First-principles data

Compound  Space group  Method  Distance to the convex hull [meV per atom]  Cohesive energy [eV per atom]  Crystal density [g/cm3]
C7H9NO3  P2_12_12_1, no. 19  r2SCAN+rVV10  371  4.60  1.49